Calculated properties

Formula, Symmetry, System, Method, Result
LaFe₂Pb, No. 194, -, PBEsol, density of states within about 0.2 eV of the Fermi energy 0.930 states/eV per atom; DOS spin polarization near EF -23.46 %; maximum spin magnetic moment on a single atom 1.908 μ_B; MAE (positive for easy axis) 0.223 meV atom⁻¹; uniaxial magnetocrystalline anisotropy constant Ku (positive for easy axis) 1.671 MJ/m³; orbital moment of the most magnetic element 0.071 μ_B
HfScLiCuSn₄, No. 25, -, AM05, density of states within about 0.2 eV of the Fermi energy 0.499 states/eV per atom
Hf₂ReS₃Se₃, No. 8, (001)-plane biaxial strain: +0.5%, r²SCAN+D3(BJ)-ATM, density of states within about 0.2 eV of the Fermi energy 0.167 states/eV per atom
VPtSSe₃, No. 156, at the lattice parameters of TaPtSSe₃, r2SCAN, density of states within about 0.2 eV of the Fermi energy 0.439 states/eV per atom; DOS spin polarization near EF 62.59 %; maximum spin magnetic moment on a single atom 1.411 μ_B
InZr4SnN4, Cm, -, r2SCAN, density of states within about 0.2 eV of the Fermi energy 0.296 states/eV per atom
CaLaFe₄Ge₄, No. 123, -, AM05, density of states within about 0.2 eV of the Fermi energy 0.866 states/eV per atom; DOS spin polarization near EF -16.76 %; maximum spin magnetic moment on a single atom 2.302 μ_B
FeCo₂Ge₄, No. 12, "+2.4% (001) biaxial strain, out-of-plane dimension fixed", PBEsol, density of states within about 0.2 eV of the Fermi energy 0.549 states/eV per atom; DOS spin polarization near EF -22.63 %; maximum spin magnetic moment on a single atom 0.384 μ_B; strain-induced change in total energy 14.30 meV atom⁻¹; mean in-plane stress (negative in compression) 6.425 GPa
B11 TiAg, P4/nmm, +0.8% uniaxial strain along [110], rev-vdW-DF2, density of states within about 0.2 eV of the Fermi energy 0.520 states/eV per atom